DFT results

Within HSE06, K2SnTaO6 in Fm-3m is found to have a Poisson's ratio (Hill average) of 0.261, a longitudinal speed of sound in a polycrystal of 7.090 km/s, a transverse speed of sound in a polycrystal of 4.032 km/s and an elastic Debye temperature of 565.5 K. monoclinic O<sub>3</sub>S<sub>3</sub>ScSr<sub>2</sub>W in Cm, monoclinic was studied in r2SCAN, where its mean distance from the Sr site to its first shell of neighbours equals 2.815 Å.